First-principles data

Formula; Case; Method; Remark; Outward kinetic energy left to the O once it has escaped (estimated after a recoil of 10.5 eV) [eV]; Outward kinetic energy left to the O once it has escaped (estimated after a recoil of 13.03 eV) [eV]
amorphous SiO2 with 4.1 Si-CH3 per nm²; recoil ejection of O from the surface, kick along the outward normal to the O atom, which has 2 O-Si bonds to the surface and lies 1.86 Å below the highest atom, 1.45 nm² cell at 0 K; r2SCAN molecular dynamics; "not checked against measurements; a learned potential made the glass"; 0.32; 3.19